Simulation summary

At the r2SCAN+U level, orthorhombic CsMgMoF6 (cesium magnesium molybdenum fluoride) in Imma shows a mean Mo spin magnetic moment including the spin polarization it induces of 3 Bohr magnetons.
According to r²SCAN, monoclinic CaIrGaAl intermetallic in C2/m has a maximum ρλ over the transport axes of 40.6 ×10⁻¹⁶ Ω m².
At the r2SCAN+rVV10 level, rhombohedral YIn3Se4 (yttrium indium selenide) in R-3m shows a bulk modulus of 45 GPa.
At the r²SCAN level, hexagonal Zr6CuSb2 (zirconium copper antimonide) in P-62m shows a volume per atom of 22 Å³ per atom.